Relaxed structures from a DFT study of a Si vacancy near the interface of SiO2 on the polar faces of 4H-SiC (model 4)

They can include metastable forms and reference structures, such as a clean host or a free molecule. Learned potentials proposed many of the starting structures, and made any amorphous part.

A periodic cell (C92H8O62Si117), relaxed in r2SCAN:
279
Lattice="11.0972 0 0 -0.4268 11.089 0 -0.2095 -0.4619 25.8273" pbc="T T T"
C 6.707 1.964 0.701
C 8.88 4.157 0.65
C 7.962 7.092 0.73
C 7.115 9.989 0.694
C 9.73 1.079 0.782
C 3.726 2.622 0.841
C 0.742 3.309 0.751
C 5.89 4.765 0.802
C 2.869 5.639 0.791
C -0.064 6.347 0.77
C 4.979 7.795 0.842
C 4.156 10.742 0.768
C 1.623 0.205 0.939
Si 9.725 7.765 0.978
C 1.984 8.824 0.97
Si 6.31 0.205 1.269
Si 8.457 2.388 1.319
Si 3.348 0.894 1.444
Si 0.327 1.571 1.44
Si 2.437 3.878 1.369
Si 10.58 4.62 1.361
Si 7.619 5.362 1.361
Si 4.597 6.051 1.364
Si 1.6 6.898 1.397
Si 6.714 8.284 1.393
Si 8.896 10.395 1.371
Si 5.429 3.104 1.52
Si 3.832 9.065 1.569
C 1.203 9.934 1.622
C 9.773 7.598 3.146
C 0.901 9.813 3.105
C 6.349 0.177 3.212
C 8.47 2.399 3.232
C 3.372 0.913 3.312
C 0.351 1.645 3.304
C 2.482 3.863 3.271
C 10.597 4.609 3.252
C 7.627 5.35 3.254
C 4.645 6.064 3.269
C 1.656 6.838 3.274
C 6.769 8.306 3.272
C 8.893 10.525 3.263
C 5.479 3.115 3.355
C 3.826 9.04 3.384
Si -0.083 6.361 3.838
Si 8.091 7.09 3.837
Si 10.194 9.28 3.795
Si 1.655 0.437 3.903
Si 9.734 1.155 3.891
Si 6.78 1.883 3.898
Si 3.767 2.64 3.934
Si 0.773 3.382 3.895
Si 8.899 4.115 3.88
Si 5.932 4.854 3.911
Si 2.927 5.586 3.889
Si 5.095 7.782 3.932
Si 2.095 8.537 3.915
Si 7.195 10.031 3.879
Si 4.239 10.783 3.934
C -0.061 6.332 5.746
C 8.066 7.068 5.748
C 10.217 9.292 5.717
C 1.653 0.405 5.778
C 9.751 1.151 5.779
C 6.781 1.881 5.788
C 3.78 2.628 5.804
C 0.787 3.369 5.777
C 8.906 4.102 5.771
C 5.931 4.846 5.789
C 2.933 5.586 5.771
C 5.078 7.795 5.801
C 2.076 8.552 5.784
C 7.198 10.025 5.772
C 4.23 10.768 5.806
Si 11.038 -0.081 6.394
Si 8.055 0.651 6.425
Si 5.075 1.398 6.434
Si 2.069 2.144 6.413
Si 10.181 2.872 6.417
Si 7.209 3.608 6.419
Si 4.217 4.356 6.408
Si 1.217 5.096 6.388
Si 9.336 5.831 6.39
Si 6.362 6.569 6.412
Si 3.364 7.306 6.408
Si 0.366 8.05 6.394
Si 8.494 8.792 6.373
Si 5.506 9.525 6.43
Si 2.515 10.273 6.417
C -0.055 -0.081 8.289
C 8.055 0.646 8.32
C 5.077 1.384 8.325
C 2.075 2.139 8.297
C 10.186 2.861 8.318
C 7.211 3.6 8.318
C 4.221 4.341 8.286
C 1.224 5.084 8.275
C 9.333 5.818 8.286
C 6.345 6.56 8.3
C 3.362 7.301 8.293
C 0.369 8.046 8.291
C 8.486 8.786 8.277
C 5.503 9.521 8.325
C 2.515 10.265 8.304
Si 1.658 0.416 8.911
Si 3.791 2.619 8.914
Si 0.794 3.372 8.932
Si 8.92 4.098 8.946
Si 5.922 4.829 8.922
Si 2.936 5.564 8.897
Si -0.054 6.307 8.9
Si 8.05 7.054 8.899
Si 5.066 7.795 8.934
Si 2.084 8.534 8.912
Si 10.186 9.287 8.908
Si 7.215 10.012 8.947
Si 9.758 1.131 8.951
Si 6.782 1.878 8.957
Si 4.219 10.745 8.957
C 1.665 0.421 10.78
C 3.795 2.604 10.783
C 0.795 3.37 10.829
C 5.913 4.814 10.804
C 2.941 5.542 10.764
C -0.048 6.299 10.775
C 8.042 7.045 10.769
C 5.061 7.791 10.828
C 2.085 8.522 10.789
C 10.189 9.285 10.788
C 9.753 1.12 10.858
C 6.784 1.871 10.852
C 8.926 4.093 10.851
C 7.215 10.007 10.851
C 4.216 10.732 10.861
Si 9.765 7.541 11.346
Si 3.371 0.907 11.45
Si 0.371 1.635 11.43
Si 2.526 3.813 11.43
Si 7.615 5.317 11.422
Si 4.629 6.052 11.409
Si 1.67 6.775 11.376
Si 6.78 8.278 11.444
Si 0.814 9.782 11.377
Si 6.357 0.145 11.493
Si 8.488 2.37 11.501
Si 5.475 3.086 11.458
Si 10.63 4.611 11.511
Si 3.765 9.001 11.498
Si 8.919 10.474 11.53
C 1.707 6.713 13.221
C 9.759 7.532 13.164
C 0.855 9.823 13.22
C 0.357 1.634 13.289
C 2.638 3.685 13.329
C 7.577 5.296 13.3
C 4.611 6.047 13.278
C 6.786 8.262 13.336
C 6.354 0.138 13.391
C 3.408 1.05 13.368
C 8.47 2.373 13.421
C 5.322 3.03 13.376
C 10.656 4.626 13.524
C 3.745 8.994 13.475
C 8.926 10.437 13.56
C 3.784 2.596 13.799
Si 8.106 7.031 13.832
Si 1.675 0.441 13.886
Si 5.826 4.791 13.904
Si 2.946 5.473 13.888
Si 5.097 7.722 13.949
Si 9.786 1.129 14.021
Si 6.739 1.873 14.021
Si 0.868 3.303 13.989
Si 8.863 4.124 14.022
Si 0.009 6.499 13.959
Si 1.911 8.446 13.952
Si 10.356 9.128 13.96
Si 4.195 10.775 13.988
Si 7.143 9.956 14.075
H 3.767 2.613 14.892
C 0.387 8.037 15.175
O 8.428 6.972 15.445
O 1.505 0.459 15.534
O 5.669 4.901 15.534
O 2.856 5.401 15.519
O 0.894 3.031 15.637
O 8.558 4.327 15.639
O 5.37 7.499 15.564
O 4.248 10.69 15.631
O 10.06 1.229 15.655
O 6.936 1.894 15.651
O 6.764 9.87 15.702
Si 0.476 1.545 16.2
H 0.388 8.091 16.257
Si 8.439 5.722 16.484
Si 5.613 6.2 16.522
Si 5.445 10.208 16.623
Si 2.915 5.461 17.129
Si 6.726 1.827 17.249
O 9.794 5.671 17.342
O 7.046 6.014 17.315
O 1.459 6.093 17.493
O 4.314 6.238 17.496
O 6.233 0.342 17.605
O 5.529 2.858 17.572
O 4.871 9.151 17.732
O 0.579 1.429 17.788
O 3.191 4.077 17.934
O 8.024 1.994 18.219
Si -0.018 6.124 18.18
O -0.395 7.655 18.57
Si 4.468 3.375 18.669
O -0.539 10.293 19.112
Si 0.255 0.796 19.236
Si 4.564 9.518 19.292
O 0.089 5.06 19.418
O 3.773 2.175 19.455
O 3.461 10.692 19.459
Si -0.012 8.841 19.598
O 5.385 4.232 19.717
O 1.592 8.803 19.717
O 10.115 1.669 19.832
Si 8.501 1.913 19.785
O 5.924 9.923 20.009
O 1.597 0.862 20.146
O 4.048 8.21 20.109
Si 3.219 0.872 20.189
O 2.318 6.243 20.164
O 7.957 3.34 20.39
Si 2.564 7.811 20.545
Si 1.106 5.247 20.642
O 7.912 0.711 20.718
Si 6.461 3.806 20.871
O 8.242 9.272 20.952
O 10.55 8.407 21.062
Si 7.019 10.299 21.092
O 1.749 3.933 21.343
O 5.896 2.447 21.548
O 8.439 6.704 21.616
O 3.706 0.97 21.748
Si 9.111 8.179 21.744
O 6.507 5.03 21.927
O 0.359 6.019 21.852
O 2.201 7.966 22.133
Si 4.646 2.067 22.471
O 6.452 10.021 22.597
Si 7.426 6.085 22.732
O 3.896 3.469 22.755
Si 2.44 4.111 22.821
Si 1.355 6.794 22.887
O 2.484 5.673 23.28
O 9.172 8.375 23.344
O 6.533 7.349 23.361
Si 6.146 8.92 23.755
O 5.226 1.531 23.898
O 8.247 5.212 23.878
O 1.661 3.376 24.005
O 4.52 9.038 24.025
O 7.667 2.593 24.064
O 10.17 3.334 24.114
O 0.393 7.243 24.066
O 2.754 -0.365 24.183
O 0.574 1.102 24.366
Si 8.675 3.778 24.583
Si 10.234 8.184 24.586
O -0.233 9.689 24.573
Si 0.425 2.674 24.737
Si 1.263 -0.269 24.887
Si 6.276 2.313 24.867
Si 3.359 9.705 24.936
O 6.975 9.438 25.059
O 5.709 3.865 25.211
O 2.21 8.555 25.432
H 9.548 0.604 25.513
H 2.668 5.184 25.523
H -0.119 5.767 25.52
H 7.571 6.598 25.482
H 3.577 2.147 25.575
H 4.723 7.349 25.577

A periodic cell (C92H8O62Si117, charge +1, net moment 1 μB), relaxed in r2SCAN:
279
Lattice="11.0972 0 0 -0.4268 11.089 0 -0.2095 -0.4619 25.8273" pbc="T T T"
C 8.883 4.132 0.633
C 9.714 1.15 0.721
C 6.694 1.899 0.712
C 0.743 3.347 0.733
C 5.108 7.714 0.741
C 10.4 9.323 0.709
C 7.197 9.974 0.669
C 4.157 10.687 0.717
C 1.53 0.251 0.83
C 3.712 2.534 0.831
C 5.918 4.691 0.781
C 2.947 5.508 0.78
C 0.002 6.334 0.753
C 8.113 7.074 0.771
O 2.365 8.252 0.868
Si 6.339 0.146 1.308
Si 8.439 2.39 1.316
Si 10.593 4.607 1.345
Si 7.636 5.327 1.345
Si 4.649 5.99 1.33
Si 1.723 6.775 1.343
Si 6.795 8.244 1.348
Si 8.94 10.49 1.278
Si 3.266 0.811 1.422
Si 0.305 1.629 1.38
Si 2.458 3.812 1.375
Si 9.838 7.579 1.357
Si 3.811 8.892 1.352
Si 5.412 3.043 1.518
C 0.454 10.075 1.503
C 0.708 9.815 3.029
C 6.327 0.136 3.203
C 0.328 1.637 3.248
C 8.447 2.369 3.216
C 10.581 4.586 3.232
C 7.607 5.312 3.236
C 4.641 6.028 3.231
C 1.641 6.787 3.218
C 9.757 7.542 3.237
C 6.762 8.271 3.231
C 3.784 9.004 3.212
C 8.875 10.489 3.185
C 3.33 0.855 3.276
C 5.453 3.07 3.343
C 2.471 3.822 3.261
Si 2.034 8.54 3.766
Si 10.155 9.274 3.833
Si 7.182 9.993 3.849
Si 1.6 0.389 3.856
Si 9.722 1.125 3.856
Si 6.759 1.85 3.892
Si 3.739 2.587 3.918
Si 0.758 3.352 3.879
Si 8.883 4.084 3.871
Si 5.909 4.814 3.896
Si 2.919 5.555 3.865
Si -0.068 6.307 3.862
Si 8.045 7.039 3.863
Si 5.059 7.762 3.861
Si 4.201 10.721 3.87
C 1.62 0.376 5.737
C 9.729 1.12 5.744
C 2.915 5.556 5.741
C -0.074 6.298 5.742
C 8.036 7.035 5.746
C 5.049 7.775 5.74
C 2.041 8.537 5.683
C 10.171 9.265 5.723
C 7.182 9.995 5.738
C 4.202 10.726 5.748
C 6.76 1.849 5.769
C 3.756 2.588 5.78
C 0.765 3.339 5.755
C 8.886 4.073 5.754
C 5.908 4.813 5.767
Si 11.013 -0.106 6.381
Si 8.035 0.621 6.404
Si 5.05 1.357 6.404
Si 2.045 2.108 6.39
Si 10.161 2.841 6.399
Si 7.186 3.579 6.406
Si 4.195 4.322 6.387
Si 1.204 5.063 6.377
Si 9.315 5.799 6.383
Si 6.324 6.541 6.39
Si 3.331 7.292 6.353
Si 0.35 8.029 6.362
Si 8.462 8.763 6.373
Si 5.48 9.496 6.391
Si 2.485 10.241 6.368
C 3.338 7.282 8.248
C 11.021 -0.104 8.27
C 8.037 0.62 8.297
C 5.056 1.353 8.295
C 2.054 2.112 8.272
C 10.166 2.835 8.298
C 7.191 3.575 8.3
C 4.201 4.313 8.263
C 1.208 5.057 8.257
C 9.313 5.793 8.271
C 6.317 6.537 8.275
C 0.353 8.023 8.259
C 8.461 8.759 8.266
C 5.483 9.496 8.29
C 2.493 10.239 8.262
Si 1.64 0.389 8.888
Si 9.738 1.107 8.937
Si 6.762 1.852 8.937
Si 3.771 2.591 8.893
Si 0.776 3.344 8.915
Si 8.9 4.072 8.934
Si 5.9 4.805 8.907
Si 2.919 5.543 8.872
Si -0.071 6.284 8.881
Si 8.026 7.027 8.886
Si 5.041 7.773 8.909
Si 2.067 8.512 8.885
Si 10.167 9.262 8.888
Si 7.192 9.987 8.931
Si 4.197 10.717 8.929
C 2.926 5.523 10.74
C 1.651 0.398 10.758
C 9.736 1.1 10.841
C 6.768 1.851 10.833
C 3.779 2.582 10.763
C 0.78 3.348 10.81
C 8.909 4.073 10.838
C 5.898 4.794 10.791
C -0.063 6.279 10.755
C 8.023 7.02 10.755
C 5.042 7.77 10.806
C 2.071 8.502 10.764
C 10.174 9.262 10.767
C 7.196 9.985 10.833
C 4.2 10.71 10.837
Si 9.748 7.519 11.33
Si 3.356 0.885 11.432
Si 0.357 1.613 11.412
Si 5.459 3.066 11.442
Si 2.512 3.795 11.412
Si 7.6 5.295 11.419
Si 4.612 6.033 11.396
Si 1.656 6.756 11.354
Si 6.763 8.256 11.43
Si 0.8 9.76 11.357
Si 6.341 0.126 11.475
Si 8.473 2.352 11.489
Si 10.616 4.59 11.494
Si 3.749 8.982 11.48
Si 8.905 10.453 11.51
C 9.745 7.512 13.149
C 1.695 6.698 13.199
C 0.844 9.803 13.201
C 0.346 1.614 13.271
C 2.626 3.67 13.316
C 7.564 5.278 13.306
C 4.593 6.03 13.27
C 6.774 8.243 13.324
C 6.345 0.124 13.375
C 3.397 1.031 13.353
C 8.46 2.362 13.414
C 5.308 3.014 13.361
C 10.647 4.609 13.505
C 3.733 8.981 13.463
C 8.918 10.419 13.534
C 3.771 2.578 13.783
Si 8.097 7.016 13.835
Si 1.663 0.421 13.87
Si 5.808 4.774 13.898
Si 2.925 5.459 13.884
Si -0.002 6.481 13.94
Si 5.083 7.707 13.937
Si 1.899 8.429 13.934
Si 10.346 9.107 13.942
Si 9.774 1.11 14.002
Si 6.729 1.862 14.007
Si 0.856 3.285 13.971
Si 8.861 4.115 14.029
Si 7.139 9.941 14.049
Si 4.189 10.761 13.978
H 3.754 2.594 14.877
C 0.379 8.014 15.159
O 1.491 0.439 15.521
O 5.635 4.88 15.529
O 2.791 5.409 15.521
O 8.437 6.97 15.451
O 10.045 1.206 15.638
O 6.926 1.909 15.641
O 0.879 3.012 15.619
O 5.355 7.487 15.554
O 4.268 10.688 15.626
O 8.61 4.346 15.66
O 6.786 9.866 15.681
Si 0.46 1.528 16.181
H 0.377 8.065 16.241
Si 8.445 5.736 16.511
Si 5.586 6.186 16.512
Si 5.479 10.215 16.605
Si 2.879 5.436 17.132
Si 6.75 1.839 17.241
O 7.021 6.005 17.303
O 9.746 5.727 17.468
O 4.279 6.226 17.483
O 6.288 0.342 17.598
O 5.551 2.855 17.601
O 1.415 5.999 17.579
O 4.926 9.161 17.727
O 0.554 1.424 17.773
O 3.198 4.05 17.922
O 8.051 2.039 18.211
Si -0.043 6.176 18.285
O -0.309 7.75 18.593
Si 4.478 3.384 18.673
Si 0.262 0.835 19.242
O 10.515 10.341 19.194
Si 4.719 9.524 19.298
O 4.109 -0.338 19.548
O 3.807 2.206 19.513
Si 0.043 8.921 19.645
O 5.372 4.25 19.739
O 0.001 5.279 19.666
Si 8.513 1.943 19.775
O 1.652 9.003 19.758
O 10.135 1.732 19.851
O 6.162 9.74 19.965
O 1.65 0.859 20.095
O 4.114 8.259 20.117
Si 3.269 0.876 20.195
O 2.251 6.448 20.244
O 7.9 3.316 20.44
Si 2.613 7.992 20.58
O 7.918 0.716 20.674
Si 1.086 5.475 20.831
Si 6.428 3.848 20.908
O -0.408 8.412 21.126
Si 7.151 10.288 21.086
O 8.447 9.352 21.214
O 1.83 4.166 21.45
O 5.792 2.599 21.738
O 8.596 6.743 21.733
O 3.665 0.979 21.788
O 6.543 5.14 21.878
Si 9.307 8.19 21.916
O 0.492 6.213 22.172
O 2.337 8.196 22.181
Si 4.538 2.071 22.573
O 6.508 10.087 22.574
Si 7.507 6.091 22.744
Si 2.45 4.346 22.953
O 3.7 3.351 23.086
Si 1.589 7.051 23.057
O 2.761 5.918 23.333
O 6.66 7.392 23.377
O 9.434 8.261 23.559
Si 6.3 8.958 23.712
O 8.231 5.132 23.879
O 5.163 1.344 23.958
O 4.663 9.137 23.96
O 7.621 2.495 24.055
O 10.094 3.157 24.095
O 1.385 4.002 24.096
O -0.118 10.137 24.087
O 1.104 1.459 24.234
O 2.434 10.642 24.164
O 0.796 7.69 24.319
Si 8.636 3.686 24.57
Si -0.508 8.667 24.638
Si 0.462 2.863 24.726
Si 1.392 -0.019 24.792
Si 3.826 10.216 24.761
Si 6.258 2.212 24.887
O 7.054 9.524 25.031
O 5.701 3.768 25.192
H 9.509 0.705 25.449
H 2.732 5.066 25.518
H -0.229 5.846 25.484
H 7.886 6.608 25.507
H 4.867 7.213 25.473
H 3.551 2.13 25.566

A periodic cell (C92H8O62Si117, charge +2), relaxed in r2SCAN:
279
Lattice="11.0972 0 0 -0.4268 11.089 0 -0.2095 -0.4619 25.8273" pbc="T T T"
C 8.87 4.132 0.633
C 9.713 1.154 0.721
C 6.695 1.9 0.737
C 0.737 3.345 0.727
C -0.007 6.341 0.743
C 5.099 7.737 0.713
C 10.474 9.321 0.715
C 7.212 9.976 0.662
C 4.178 10.745 0.678
C 1.537 0.202 0.826
C 3.698 2.553 0.829
C 5.9 4.693 0.761
C 2.932 5.528 0.764
C 8.109 7.085 0.765
O 2.34 8.292 0.857
Si 6.337 0.152 1.329
Si 8.435 2.402 1.329
Si 10.579 4.612 1.345
Si 7.624 5.332 1.335
Si 4.637 6.009 1.308
Si 1.717 6.799 1.328
Si 6.787 8.25 1.339
Si 3.808 8.943 1.294
Si 8.919 10.516 1.304
Si 3.291 0.823 1.426
Si 0.288 1.651 1.389
Si 2.45 3.833 1.372
Si 9.829 7.574 1.368
Si 5.401 3.056 1.524
C 0.474 10.067 1.486
C 0.685 9.851 2.972
C 6.329 0.146 3.213
C 0.327 1.648 3.244
C 8.447 2.377 3.219
C 10.575 4.596 3.227
C 7.597 5.319 3.226
C 4.635 6.042 3.212
C 1.631 6.809 3.205
C 9.747 7.543 3.236
C 6.754 8.283 3.221
C 3.773 9.031 3.178
C 8.873 10.5 3.19
C 3.336 0.875 3.274
C 5.45 3.082 3.343
C 2.465 3.84 3.255
Si 5.049 7.777 3.849
Si 2.052 8.539 3.767
Si 10.139 9.264 3.83
Si 1.616 0.418 3.851
Si 9.72 1.138 3.87
Si 6.756 1.861 3.901
Si 3.738 2.607 3.923
Si 0.756 3.37 3.882
Si 8.877 4.096 3.874
Si 5.902 4.829 3.894
Si 2.917 5.571 3.861
Si -0.073 6.313 3.866
Si 8.03 7.043 3.864
Si 7.173 10 3.858
Si 4.201 10.734 3.873
C 1.618 0.383 5.724
C 9.728 1.13 5.745
C 2.912 5.569 5.733
C -0.076 6.306 5.737
C 8.031 7.043 5.74
C 5.043 7.787 5.727
C 2.036 8.553 5.668
C 10.175 9.275 5.709
C 7.181 10.004 5.738
C 4.2 10.736 5.744
C 6.758 1.86 5.77
C 3.753 2.6 5.778
C 0.762 3.349 5.75
C 8.882 4.083 5.75
C 5.903 4.825 5.761
Si 11.013 -0.097 6.381
Si 8.032 0.63 6.409
Si 5.048 1.368 6.407
Si 2.043 2.119 6.39
Si 10.158 2.853 6.403
Si 7.183 3.59 6.409
Si 4.192 4.334 6.389
Si 1.203 5.072 6.379
Si 9.311 5.808 6.386
Si 6.319 6.552 6.389
Si 3.332 7.3 6.35
Si 0.348 8.036 6.362
Si 8.459 8.77 6.372
Si 5.477 9.505 6.393
Si 2.486 10.253 6.369
C 3.337 7.29 8.241
C 11.022 -0.098 8.264
C 8.037 0.627 8.295
C 5.055 1.36 8.293
C 2.053 2.117 8.267
C 10.165 2.842 8.295
C 7.189 3.584 8.297
C 4.199 4.321 8.26
C 1.207 5.064 8.253
C 9.312 5.8 8.268
C 6.315 6.545 8.27
C 0.353 8.03 8.253
C 8.463 8.766 8.259
C 5.482 9.503 8.286
C 2.492 10.245 8.257
Si 1.64 0.395 8.89
Si 9.738 1.114 8.939
Si 6.762 1.859 8.94
Si 3.77 2.598 8.894
Si 0.776 3.351 8.917
Si 8.899 4.08 8.938
Si 5.899 4.813 8.91
Si 2.918 5.55 8.874
Si -0.071 6.291 8.883
Si 8.025 7.034 8.887
Si 5.04 7.781 8.911
Si 2.066 8.518 8.886
Si 10.168 9.268 8.889
Si 7.192 9.993 8.932
Si 4.197 10.724 8.932
C 2.927 5.528 10.739
C 1.651 0.403 10.755
C 9.737 1.105 10.838
C 6.768 1.856 10.83
C 3.779 2.587 10.761
C 0.78 3.352 10.808
C 8.91 4.078 10.837
C 5.898 4.8 10.789
C -0.062 6.284 10.753
C 8.024 7.025 10.752
C 5.042 7.775 10.805
C 2.072 8.506 10.761
C 10.175 9.266 10.762
C 7.197 9.989 10.83
C 4.201 10.715 10.834
Si 9.749 7.523 11.33
Si 3.358 0.889 11.433
Si 0.358 1.617 11.413
Si 5.459 3.07 11.442
Si 2.512 3.799 11.414
Si 7.601 5.3 11.42
Si 4.612 6.037 11.399
Si 1.657 6.76 11.358
Si 6.763 8.259 11.43
Si 0.801 9.764 11.357
Si 6.342 0.13 11.476
Si 8.474 2.357 11.49
Si 10.617 4.594 11.497
Si 3.75 8.987 11.483
Si 8.906 10.457 11.509
C 9.747 7.514 13.148
C 1.698 6.699 13.202
C 0.846 9.804 13.198
C 0.348 1.615 13.27
C 2.627 3.671 13.316
C 7.567 5.28 13.304
C 4.595 6.032 13.271
C 6.777 8.245 13.323
C 6.349 0.128 13.374
C 3.4 1.033 13.353
C 8.461 2.364 13.413
C 5.31 3.016 13.359
C 10.65 4.611 13.505
C 3.736 8.983 13.464
C 8.921 10.421 13.526
C 3.773 2.58 13.782
Si 8.1 7.017 13.838
Si 1.666 0.421 13.869
Si 5.811 4.775 13.898
Si 2.928 5.458 13.89
Si 0 6.484 13.941
Si 5.086 7.708 13.94
Si 1.901 8.431 13.936
Si 10.348 9.11 13.94
Si 9.776 1.111 14
Si 6.73 1.865 14.009
Si 0.857 3.285 13.976
Si 8.864 4.117 14.029
Si 7.145 9.944 14.044
Si 4.194 10.762 13.982
H 3.757 2.596 14.875
C 0.379 8.018 15.159
O 1.493 0.434 15.517
O 5.643 4.875 15.528
O 2.799 5.391 15.527
O 8.444 6.966 15.452
O 10.045 1.2 15.637
O 6.921 1.92 15.645
O 0.878 3.004 15.624
O 5.36 7.481 15.555
O 4.284 10.69 15.629
O 8.615 4.343 15.659
O 6.805 9.869 15.675
Si 0.46 1.517 16.181
H 0.375 8.068 16.242
Si 8.451 5.732 16.512
Si 5.594 6.18 16.512
Si 5.501 10.217 16.601
Si 2.887 5.423 17.14
Si 6.752 1.846 17.245
O 7.028 5.999 17.305
O 9.752 5.715 17.472
O 4.289 6.209 17.487
O 6.31 0.342 17.6
O 5.546 2.852 17.619
O 1.423 5.995 17.579
O 4.966 9.144 17.714
O 0.552 1.39 17.773
O 3.194 4.043 17.954
O 8.049 2.067 18.221
Si -0.034 6.154 18.288
O -0.307 7.722 18.624
Si 4.47 3.362 18.695
Si 0.258 0.812 19.244
O 10.514 10.316 19.227
Si 4.725 9.495 19.279
O 3.811 2.173 19.534
O 3.666 10.712 19.489
O 0.027 5.235 19.659
Si 0.045 8.893 19.672
O 10.142 1.73 19.85
Si 8.519 1.941 19.777
O 5.353 4.193 19.8
O 1.653 8.971 19.791
O 6.142 9.736 19.987
O 1.649 0.836 20.099
O 4.124 8.228 20.096
Si 3.265 0.823 20.163
O 2.281 6.404 20.239
O 7.88 3.28 20.496
Si 2.632 7.952 20.578
O 7.941 0.694 20.654
Si 1.12 5.425 20.816
Si 6.411 3.81 20.965
Si 7.173 10.272 21.07
O -0.4 8.375 21.157
O 8.443 9.299 21.182
O 1.87 4.113 21.441
O 3.692 0.873 21.765
O 8.579 6.714 21.767
O 5.785 2.569 21.853
O 6.505 5.121 21.917
Si 9.3 8.158 21.92
O 0.53 6.155 22.164
O 2.379 8.138 22.189
Si 4.499 1.979 22.576
O 6.585 10.124 22.585
Si 7.461 6.095 22.765
Si 2.446 4.284 22.958
Si 1.626 6.991 23.049
O 3.632 3.203 23.157
O 2.794 5.848 23.339
O 6.629 7.42 23.384
O 9.436 8.248 23.572
Si 6.301 9.003 23.71
O 8.167 5.128 23.912
O 5.123 1.165 24.025
O 4.692 9.3 23.958
O -0.05 10.09 24.036
O 7.595 2.461 24.065
O 10.053 3.169 24.091
O 1.351 3.988 24.088
O 2.896 -0.311 24.188
O 1.004 1.439 24.237
O 0.808 7.626 24.308
Si 8.596 3.683 24.571
Si -0.463 8.64 24.597
Si 0.417 2.863 24.717
Si 3.958 10.524 24.684
Si 1.401 -0.021 24.761
Si 6.254 2.173 24.917
O 7.081 9.544 25.037
O 5.664 3.721 25.175
H 9.5 0.704 25.449
H 4.875 7.24 25.444
H 2.712 5.082 25.501
H -0.246 5.85 25.475
H 7.889 6.622 25.501
H 3.528 2.164 25.565
